Calculated properties

RPBE ΔSCF on r²SCAN+rVV10 geometries predicts that a surface Mo atom (bonded to O and 10 Mo, and to F of the adsorbate; 1.1 Å below the adsorbate-free surface's top heavy atom; one of 4 alike) beside reacted SF6 (split into F3S (on O) and 3 × F (on Mo)) on Mo(110), with half a layer of O in threefold hollows (2×1) (coverage 0.89 per nm²) (remark: its lab check passed, but had no case like this; other products may be lower) has a Mo 3d5/2 binding energy (referenced to the Fermi level, calibrated to one measured line) of 228.28 eV and a ΔE_B(Mo 3d5/2) relative to the substrate line of 0.38 eV.